Calculated properties

## InGa3N4 [P-4m2], uniaxial strain ∥ [100]: +2.25%
r2SCAN meta-GGA results
cell volume per atom: 13 A^3/atom

## Al2BPAs2 [P3m1], +0.5% biaxial strain in the (0001) plane
MACE-MPA-0 (machine-learned potential) results
cell volume per atom: 20 A^3/atom

## Zr3S5Te [P3m1], under 1.5 GPa pressure
optPBE-vdW results
cell volume per atom: 24 A^3/atom

## CsAuF4 (cesium tetrafluoroaurate(III)) [Immm]
SevenNet-0 (machine-learned potential) results
cell volume per atom: 21 A^3/atom

## CaLaIr [I4mm]
rSCAN results
cell volume per atom: 29 A^3/atom

## HgMg3Te2Se2 [Amm2]
SevenNet-0+D3(BJ) (machine-learned potential) results
cell volume per atom: 30 A^3/atom

## ZrPt2Ni [P4/mmm]
r2SCAN meta-GGA results
cell volume per atom: 15 A^3/atom

## W2Pt [I4/mcm]
N12 results
cell volume per atom: 16 A^3/atom

## Ba3CaTe4 [Cmmm], -2% biaxial strain in the (001) plane
mBEEF results
cell volume per atom: 41 A^3/atom

## VFeF6 [R-3], +1% biaxial strain in the (0001) plane
r2SCAN meta-GGA results
cell volume per atom: 13 A^3/atom

## Sc6CoNi3Zn2 [I4mm]
GGA-PBEsol results
cell volume per atom: 16 A^3/atom

## MgZnS2 [Pmc21]
r2SCAN meta-GGA results
cell volume per atom: 21 A^3/atom

## GaB2P3 [P3m1]
SevenNet-0 (machine-learned potential) results
cell volume per atom: 14 A^3/atom

## SrAl2Se4 [Cccm]
r2SCAN+D3(BJ)-ATM results
cell volume per atom: 27 A^3/atom

## CaAg2GeS4 [I222], uniaxial strain ∥ [100]: +0.75%
HSE06 hybrid DFT results
cell volume per atom: 22 A^3/atom

## Gd3KNa2S6 [C2/m]
GGA-PBEsol results
cell volume per atom: 24 A^3/atom